LAK on r²SCAN geometries run on InGaZnO4 (amorphous), O atom (neighbours Ga at 1.87 Å (which has 4 O), Zn at 1.93 Å (4 O), In at 2.08 Å (5 O); 2.76 Å from the defect) at an O vacancy (charge +2; the missing O was bonded to 2 In and 1 Zn; nearest metals Zn at 2.0 Å, In at 2.1 Å, In at 2.3 Å, Zn at 2.7 Å and Zn at 3.1 Å) (remark: such values missed their lab check; a learned potential made the glass) finished: NQCC C_Q for ¹⁷O = 6.06 MHz, asymmetry ηQ of the quadrupole coupling tensor = 0.54